Q: What does PET-OMat-S (machine-learned potential) give for InGa2P3 (P63mc) (on the lattice of InGa2As3)?
A: The bulk modulus K is 35 GPa.

Task: estimate the PBEsol result for ZnHfO$_3$ (R3c, No. 161).
Answer: lowest optical phonon frequency at Γ (imaginary shown as negative) 84.10 1/cm, average electronic part of the relative permittivity 4.762, mean long-wavelength refractive index 2.182 and double refraction (n$_e$ − n$_o$) -0.027

Q: What does MACE-MPA-0 (machine-learned potential) give for Na$_2$Zn$_3$Te$_4$ (P$\bar{4}$3m, No. 215) (+0.5% biaxial strain parallel to (111))?
A: The strain-induced change in total energy is 0.206 meV/atom and the average in-plane normal stress (+ tensile, − compressive) is 0.211 GPa.

Q: What does MACE-MPA-0 (machine-learned potential) give for rock-salt lanthanum monoarsenide (Fm$\bar{3}$m, No. 225) (remark: without LO-TO splitting)?
A: The highest optical phonon frequency at Γ is 120 1/cm.

Task: estimate the PBEsol result for Ga7AlP2As6 (R3) (+2.4% biaxial strain in the (0001) plane, other dimensions held).
Answer: nearest-neighbor distance averaged over all atoms 2.417 angstrom, shortest As–neighbor distance in the first coordination shell 2.440 angstrom and maximum first-shell bond length around arsenic 2.556 angstrom

Q: What does PBE give for Ru4Pd (P-3m1)?
A: The density of states N(E) averaged over approximately E$_F$ ± 0.2 eV is 0.987 states/eV per atom.

Q: What does PET-OMAD-S (machine-learned potential) give for SnTaGe2 (P3m1)?
A: The second-order elastic constant C$_{44}$ is 3.76 GPa, the VRH Poisson's ratio is 0.445, the longitudinal sound velocity v$_l$ (polycrystalline) is 2.998 km/s, the polycrystalline transverse sound velocity is 0.948 km/s and the elastic Debye temperature θ$_D$ is 107.9 K.

Task: estimate the HSE06@PBE result for a 2D form of SnGeBi$_4$Te$_8$ (biaxial strain ε$_∥$ = +1.2%).
Answer: electron affinity (EA) 4.30 eV

Q: What does PET-OMat-S (machine-learned potential) give for CoPtNi$_6$ (Fm$\bar{3}$m, No. 225)?
A: The formation energy from the elements is -0.02 eV per atom.

Q: What does PBE give for YSi$_2$NbO$_8$ (I$\bar{4}$, No. 82)?
A: The cell volume per atom is 10.2 Å³ per atom.

Q: What does GFN1-xTB (tight binding) give for WMoS$_2$Se$_2$ (Cm, No. 8) (+1.5% biaxial strain parallel to (100)) (remark: doubtful: it relaxed to a cell whose proportions differ from the given one's by over 8%)?
A: The CBM effective mass is 0.88 m_e.

Q: What does PBEsol give for cubic lead hafnium oxide (Pm$\bar{3}$m, No. 221)?
A: The formation energy from the elements is -2.60 eV per atom.

When Si (Ia-3) is measured, the density is 2.559 g/cm³ (Si-III (gamma), cubic, metastable, after pressure release) and a = 6.636 Å (Si-III (BC8), metastable, recovered to ambient pressure).
Q: What does PBEsol give for Si (Ia-3)?
A: The ρ$_{calc}$ is 2.590 g/cm³, the nearest-neighbor distance averaged over all atoms is 2.336 angstrom, the lattice parameter a is 6.604 angstrom and the d$_{min}$(Si–any atom) is 2.336 angstrom.

In the lab, unstrained HfO2 (phase not stated) shows a smallest direct gap of 5.9 eV.
Q: What does GW (G0W0@PBE) give for rutile HfO2 (P42/mnm) (+3% biaxial strain in the (001) plane)?
A: The calculated minimum direct band gap is 5.285 eV.

Q: What does PBEsol give for HfTi$_3$O$_8$ (C222, No. 21) (remark: doubtful)?
A: The directional harmonic mean hole mass ⟨1/m$_h$*⟩⁻¹ is 2.440 m_e.

Task: estimate the PBEsol result for AuAg$_9$InSn (Pm, No. 6).
Answer: formation energy from the elements -0.04 eV per atom

Q: What does PBE+D3(BJ) give for Ta2Mo2S5Se3 (Pm) (+0.5% biaxial strain in the (001) plane)?
A: The maximum first-shell bond length around molybdenum is 2.555 angstrom.

Task: estimate the r2SCAN result for Cs$_4$Au$_6$S$_5$ (P31m, No. 157) (ε = +1.5% along [0001], all other strain components zero).
Answer: lowest optical phonon frequency at Γ (imaginary shown as negative) 22.99 1/cm, average electronic part of the relative permittivity 4.078, mean long-wavelength refractive index 2.019 and double refraction (n$_e$ − n$_o$) -0.253

Task: estimate the PBE+U result for K$_2$NiCrF$_7$ (Imma, No. 74).
Answer: maximum site-projected spin moment 2.930 μ_B

Q: What does rSCAN give for Cr$_3$Hf$_2$ZrN$_6$ (Amm2, No. 38) (at p = 8 GPa)?
A: The net spin moment is 0.67 μB per atom.

Task: estimate the LDA result for Ga$_6$NP$_5$ (C222, No. 21) (+2.4% biaxial strain parallel to (001)).
Answer: CBM effective mass 0.07 m_e

Task: estimate the AM05 result for LiNiVO4 (Cmcm) (+5.4% shear strain between [010] and [100]).
Answer: maximum site-projected spin moment 1.509 μ_B

Task: estimate the PBEsol result for HfVTi2O8 (Cmm2) (+1% biaxial strain in the (100) plane, other dimensions held).
Answer: nearest-neighbor distance averaged over all atoms 1.929 angstrom, shortest Hf–neighbor distance in the first coordination shell 2.063 angstrom and maximum first-shell bond length around hafnium 2.094 angstrom

Q: What does PW91 give for MnCoB$_8$ (P2/m, No. 10) (+3% biaxial strain parallel to (001))?
A: The calculated band gap E$_g$ is 0.00 eV.